Ni at the bcc Mo Σ11 (113)[1$\bar{1}$0] symmetric tilt boundary, one solute atom per 0.99 nm² by r2SCAN (remark: not checked against measurements) => free-surface segregation energy from a substitutional site in bulk Mo (negative if bound) (solute at its most stable site on either fracture surface) -1.48 eV